Computed values

With r2SCAN, we obtain for Ba$_{3}$Ge$_{3}$Pb$_{2}$SbSr$_{3}$ in C2 (+1% (010) biaxial strain) a lattice parameter along the a axis of 10.41 Å, a unit cell dimension b of 12.19 Å, a c of 6.839 Å, a D$_{calc}$ of 5.594 g/cm3, a mean NN distance of 3.192 Å and a minimum distance from Ge to its nearest neighbors of 2.894 Å.
Calculations on AuCoPd$_{2}$Sn$_{2}$ in P3m1 with rMS-RPBEl yield a volume per atom of 16 A^3/atom.
Calculations on MnNa$_{2}$O$_{4}$Sn in P2/m (ferromagnetic (001) sheets with alternating magnetization) with r2SCAN yield a largest local magnetic moment (spin contribution) of 4.514 Bohr magnetons and a ΔE vs. FM start of -2.21 meV per Mn atom.
With PBEsol, we obtain for AgAuNi$_{2}$Sn$_{4}$ in P2/m a lowest zone-center optical phonon frequency (negative if imaginary) of 55.13 cm^-1.